Simulation summary

Formula & Symmetry & System & Functional & Atomic volume [Å3/atom] \\
\hline
magnesium germanium nitride & P3m1 & +2% biaxial strain in the (0001) plane & RPBE & 13.3 \\
Hf₄Ni₇Ge₆ & Im3̄m & +4.5% biaxial strain in the (001) plane & PBEsol & 14.6 \\